First-principles data

At the r2SCAN on HSE06 geometries level, a complex of interstitial Cu and S replacing O in α-quartz SiO2 in P3_221 (charge 0, spin 1/2, about C1 symmetry, nucleus: O with 2 Si at 1.61 to 1.63 Å, 3.4 Å from the atom with the most spin) (remark: this charge is never the stable one) shows a ¹⁷O quadrupole coupling constant of -5.07 MHz and a net spin within the atom's Voronoi cell of 0.016 electrons.